Within r2SCAN + SOC, FrRhF₆ in R-3 is found to have a magnetocrystalline anisotropy K of -12.2 MJ/m³ and a MCA energy of -11 meV per magnetic atom. Sc2Mn3Ir in P63/mmc was studied in r2SCAN + SOC, where its magnetocrystalline anisotropy K equals 7.05 MJ/m³, its MCA energy equals 1.4 meV per magnetic atom, its μ₀H_a equals 61 T, its magnetic hardness parameter κ equals 10.22 and its theoretical maximum energy product equals 17 kJ/m³. Within r2SCAN + SOC, Fe₇Ni₂ in P-3m1 is found to have a magnetocrystalline anisotropy K of 0.11 MJ/m³, a MCA energy of 0.0077 meV per magnetic atom, a μ₀H_a of 0.11 T, a magnetic hardness parameter κ of 0.15 and a theoretical maximum energy product of 203 kJ/m³. CuVTe₂ in P2₁/m was studied in r2SCAN + SOC, where its magnetocrystalline anisotropy K equals 1.02 MJ/m³, its MCA energy equals 0.58 meV per magnetic atom, its μ₀H_a equals 10 T, its magnetic hardness parameter κ equals 4.44 and its theoretical maximum energy product equals 13 kJ/m³. Within r2SCAN + SOC, MnNb₂S₆ in C2/m is found to have a magnetocrystalline anisotropy K of 0.032 MJ/m³ and a MCA energy of 0.035 meV per magnetic atom. Within r2SCAN + SOC, LuCoC in P4₂/mmc is found to have a magnetocrystalline anisotropy K of -0.13 MJ/m³ and a MCA energy of -0.034 meV per magnetic atom. BaGd₂PtO₅ in P4/mbm was studied in r2SCAN + SOC, where its magnetocrystalline anisotropy K equals 0.13 MJ/m³ and its MCA energy equals 0.053 meV per magnetic atom. Co₁₁Ni₄ in P4₂/mnm was studied in r2SCAN + SOC, where its magnetocrystalline anisotropy K equals -1.02 MJ/m³ and its MCA energy equals -0.069 meV per magnetic atom. Within r2SCAN + SOC, Zr2Fe3Ga in P63/mmc is found to have a magnetocrystalline anisotropy K of 0.78 MJ/m³ and a MCA energy of 0.15 meV per magnetic atom. Within r2SCAN + SOC, VCoPd₆ in P4/mmm is found to have a magnetocrystalline anisotropy K of -0.15 MJ/m³ and a MCA energy of -0.055 meV per magnetic atom. La2CoIr4As3 in P-4m2 was studied in r2SCAN + SOC, where its magnetocrystalline anisotropy K equals 1.23 MJ/m³ and its MCA energy equals 1.4 meV per magnetic atom. Within r2SCAN + SOC, Co₃Rh in P6₃/mmc is found to have a magnetocrystalline anisotropy K of 0.24 MJ/m³, a MCA energy of 0.023 meV per magnetic atom, a μ₀H_a of 0.37 T, a magnetic hardness parameter κ of 0.34 and a theoretical maximum energy product of 369 kJ/m³. Ta₄MnFe₃ in P4/mmm was studied in r2SCAN + SOC, where its magnetocrystalline anisotropy K equals 1.60 MJ/m³, its MCA energy equals 0.38 meV per magnetic atom, its μ₀H_a equals 14 T, its magnetic hardness parameter κ equals 4.86 and its theoretical maximum energy product equals 17 kJ/m³. Within r2SCAN + SOC, C7H14MnO12 in P-1 is found to have a magnetocrystalline anisotropy K of 0.0027 MJ/m³. Within r2SCAN + SOC, MnFeAl₂ in Pmmm is found to have a magnetocrystalline anisotropy K of 0.0018 MJ/m³ and a MCA energy of 0.0003 meV per magnetic atom. Within r2SCAN + SOC, LiGdS₂ in R-3m is found to have a magnetocrystalline anisotropy K of 0.012 MJ/m³ and a MCA energy of 0.0061 meV per magnetic atom.